Simulation summary

We ran DFT-PBEsol on LaCuNiP2 in I-4m2 and found that its lowest optical-branch frequency at the BZ center (negative for an imaginary mode) is 90.42 1/cm.
When ordered In$_{0.5}$Al$_{0.5}$N in R$\bar{3}$m, No. 166 ((0001) plane strained biaxially by +1.2%) is calculated with DFT-PBEsol, the lowest optical-branch frequency at the BZ center (negative for an imaginary mode) is 180.4 1/cm.
We ran DFT-PBEsol on Sc$_{2}$ZrZnN in P4/mmm, No. 123 and found that its lowest optical-branch frequency at the BZ center (negative for an imaginary mode) is 134.3 1/cm.
We ran DFT-PBEsol on MgHgBe$_{2}$Te$_{4}$ in P3m1, No. 156 (lattice fixed to that of CdHgBe$_{2}$Te$_{4}$) and found that its lowest optical-branch frequency at the BZ center (negative for an imaginary mode) is 19.57 1/cm.
We ran DFT-r2SCAN on LaCO in C2/m, No. 12 and found that its lowest optical-branch frequency at the BZ center (negative for an imaginary mode) is 89.45 1/cm.
We ran MACE-MPA-0+D3(BJ) (machine-learned potential) on Na$_{2}$YSbSe$_{4}$ in P2/m, No. 10 and found that its lowest optical-branch frequency at the BZ center (negative for an imaginary mode) is 58.49 1/cm.
When MgLuZn in P$\bar{6}$2m, No. 189 (lattice fixed to that of MgLaZn) is calculated with DFT-PBEsol, the lowest optical-branch frequency at the BZ center (negative for an imaginary mode) is 58.41 1/cm.
When Al2Se2Te in I41md (at 8 GPa) is calculated with DFT-r2SCAN, the lowest optical-branch frequency at the BZ center (negative for an imaginary mode) is 44.05 1/cm, the average κ$_{L}$ at room temperature is 4.459 W/mK, the lattice contribution to the thermal conductivity normal to the c axis at room temperature is 4.430 W/mK, the c-axis lattice thermal conductivity at room temperature is 4.515 W/mK and the mean phonon thermal conductivity κ$_{ph}$ at room temperature, excluding phonon-isotope scattering is 4.565 W/mK.
We ran DFT-r2SCAN on HfSiCSn in R3m, No. 160 and found that its lowest optical-branch frequency at the BZ center (negative for an imaginary mode) is 32.67 1/cm.
When ZnZrPbO$_{5}$ in P$\bar{1}$, No. 2 is calculated with DFT-r2SCAN, the lowest optical-branch frequency at the BZ center (negative for an imaginary mode) is 68.20 1/cm, the mean clamped-ion dielectric constant is 5.356 and the directionally averaged long-wavelength refractive index is 2.314.
We ran DFT-PBEsol on Ti$_{3}$MoC$_{2}$As$_{2}$ in P3m1, No. 156 and found that its lowest optical-branch frequency at the BZ center (negative for an imaginary mode) is 126.3 1/cm.
When HfGe in Pnma, No. 62 is calculated with DFT-HSE06, the lowest optical-branch frequency at the BZ center (negative for an imaginary mode) is 79.93 1/cm.
We ran HISS on La$_{3}$RuZn$_{2}$ in P4/mmm, No. 123 and found that its lowest optical-branch frequency at the BZ center (negative for an imaginary mode) is 53.83 1/cm.
When BaSrZn2Sn2 in P-3m1 is calculated with DFT-r2SCAN, the lowest optical-branch frequency at the BZ center (negative for an imaginary mode) is 59.33 1/cm.
When Ag$_{9}$Li in P4/mmm, No. 123 is calculated with MACE-MPA-0 (machine-learned potential), the lowest optical-branch frequency at the BZ center (negative for an imaginary mode) is 33.04 1/cm.
When YGaF$_{6}$ in R$\bar{3}$, No. 148 (lattice fixed to that of InGaF$_{6}$) is calculated with DFT-r2SCAN, the lowest optical-branch frequency at the BZ center (negative for an imaginary mode) is 132.5 1/cm, the mean clamped-ion dielectric constant is 2.220, the directionally averaged long-wavelength refractive index is 1.490 and the n$_{e}$ − n$_{o}$ is 0.002.
When Nb4B2SnSe in P-6m2 (on the lattice of Nb4B2SnS) is calculated with DFT-HSE06, the lowest optical-branch frequency at the BZ center (negative for an imaginary mode) is 100.5 1/cm.
We ran GFN1-xTB (tight binding) on ordered BeSe$_{0.25}$Te$_{0.75}$ in P$\bar{4}$m2, No. 115 (pressurized to 4 GPa) and found that its lowest optical-branch frequency at the BZ center (negative for an imaginary mode) is 94.66 1/cm.
When W$_{5}$TaN$_{6}$ in P3m1, No. 156 is calculated with DFT-PBEsol, the lowest optical-branch frequency at the BZ center (negative for an imaginary mode) is 22.35 1/cm.
When Ni5Sb in Cmmm is calculated with DFT-PBEsol, the lowest optical-branch frequency at the BZ center (negative for an imaginary mode) is 139.9 1/cm.
When CrFe2Pd2 in I4/mmm is calculated with DFT-PBEsol (remark: doubtful), the lowest optical-branch frequency at the BZ center (negative for an imaginary mode) is 100.8 1/cm.
We ran DFT-HSE06 on Ti$_{3}$C$_{2}$N in I4/mmm, No. 139 and found that its lowest optical-branch frequency at the BZ center (negative for an imaginary mode) is 267.8 1/cm.
We ran HSEsol on Ta$_{3}$V$_{2}$ in I4/mmm, No. 139 and found that its lowest optical-branch frequency at the BZ center (negative for an imaginary mode) is 52.89 1/cm.
When ordered Ga$_{0.6}$Al$_{0.4}$Bi in I$\bar{4}$m2, No. 119 is calculated with PET-OMAD-S (machine-learned potential), the lowest optical-branch frequency at the BZ center (negative for an imaginary mode) is 29.09 1/cm.
When Sr$_{4}$Bi$_{2}$O in I4mm, No. 107 is calculated with DFT-PBEsol, the lowest optical-branch frequency at the BZ center (negative for an imaginary mode) is 52.27 1/cm, the average κ$_{L}$ at room temperature is 1.555 W/mK, the lattice contribution to the thermal conductivity normal to the c axis at room temperature is 1.953 W/mK, the c-axis lattice thermal conductivity at room temperature is 0.758 W/mK and the mean phonon thermal conductivity κ$_{ph}$ at room temperature, excluding phonon-isotope scattering is 1.557 W/mK.
We ran DFT-PBEsol on HfPdCuIn in F$\bar{4}$3m, No. 216 (+4.5% biaxial (110) strain at constant perpendicular cell length) and found that its lowest optical-branch frequency at the BZ center (negative for an imaginary mode) is 68.26 1/cm.
We ran DFT-r2SCAN on Be$_{4}$CdTe$_{5}$ in I$\bar{4}$m2, No. 119 (+1.6% uniaxial strain parallel to [001]) and found that its lowest optical-branch frequency at the BZ center (negative for an imaginary mode) is 40.99 1/cm.
When Ca$_{2}$ZrSnN$_{4}$ in P2/m, No. 10 is calculated with DFT-HSE06, the lowest optical-branch frequency at the BZ center (negative for an imaginary mode) is 94.00 1/cm.
We ran DFT-r2SCAN on Ru2CoCu in R-3m and found that its lowest optical-branch frequency at the BZ center (negative for an imaginary mode) is 85.60 1/cm.
When NaGaSbH in P3m1, No. 156 is calculated with SevenNet-l3i5+D3(BJ) (machine-learned potential), the lowest optical-branch frequency at the BZ center (negative for an imaginary mode) is 90.22 1/cm.
When ZrAuCd4 in P6/mmm (on the lattice of ZrAuZn4) is calculated with DFT-r2SCAN, the lowest optical-branch frequency at the BZ center (negative for an imaginary mode) is -70.45 1/cm.
When TaCu2Al in P4/mmm is calculated with DFT-HSE06, the lowest optical-branch frequency at the BZ center (negative for an imaginary mode) is 133.7 1/cm.